Computed values

crystal & symmetry & case & method & remark & result \\
\hline
CuZnO2 & P3m1, #156 & - & MACE-MPA-0 (machine-learned potential) & - & E_f -1.05 eV atom⁻¹ \\
MnTa2W2Cr & C2/m, #12 & - & DFT (PBEsol) & without LO-TO splitting & maximum zone-center phonon frequency (no LO-TO splitting) 362 cm^-1 \\
Ru3Ir2Co & C2/m, #12 & (100)-plane biaxial strain: +1% & DFT (PBEsol) & - & cell volume per atom 13.3 Å³/atom \\
theta-Al2O3 & - & -3% biaxial strain parallel to (001), zero out-of-plane strain & DFT (PBEsol) & - & ⟨dNN⟩ 1.766 angstrom; shortest O–X distance (X in the first shell) 1.738 angstrom; longest O–neighbour distance in the first coordination sphere 1.938 angstrom \\